First-principles data

r2SCAN gives the (10-10) surface of Zr10Ga6N (space group P-31m) (ending in 2 Ga over 2 Zr) a specific surface energy of 1.81 J/m².
r2SCAN gives La4 N2 S3(100) (space group Pnnm) (top layer a half layer of S, then N) a specific surface energy of 0.73 J/m².
r2SCAN gives the (001) surface of ZrCo2Si2 (space group I4/mmm) (ending in half a plane of Zr over Si) a specific surface energy of 2.18 J/m².
r2SCAN predicts that B4 O7 Sr1(010) (space group Pmn21) (top layer 2 O, then 2 B and SrO) has a specific surface energy of 0.92 J/m².
r2SCAN gives Ba1 Si1 Zn1(10-11) (space group P63/mmc) (top layer a half layer of Ba, then Zn) a specific surface energy of 0.76 J/m².
r2SCAN predicts that tetragonal Mo2B(101) (top layer Mo, then B) has a specific surface energy of 3.20 J/m².
r2SCAN gives L21 Ni2TiGa(111) (top layer a half layer of Ga, then Ni) a specific surface energy of 2.19 J/m².
r2SCAN+rVV10 predicts that the (10-11) surface of Zn2P2Se6 (space group R-3) (ending in Se over Zn) has a specific surface energy of 0.32 J/m².